Computed values

[r2SCAN] Y3C2 [R-3m], on the lattice of Y3O2: electronic DOS in a window of about ±0.2 eV centered on the Fermi energy = 0.434 states/eV per atom
[HSE06@PBE] ordered ZnS₀.₅Se₀.₅ [Cm]: calculated electronic band gap = 2.7 eV